At the optPBE-vdW level, Nb$_{2}$SiGeSe$_{2}$ in P$\bar{4}$m2 (remark: doubtful: the reference from which the result counts may be unsound) shows an enthalpy of mixing ΔH$_{mix}$ from the P4/nmm end members NbSiSe and NbGeSe of 0.265 meV atom⁻¹.

According to LDA, Nb4SiGe3Se4 in I-42m (remark: doubtful: it includes the strain energy of another functional's geometry) has an enthalpy of mixing ΔH$_{mix}$ from the P4/nmm end members NbSiSe and NbGeSe of 13.38 meV atom⁻¹.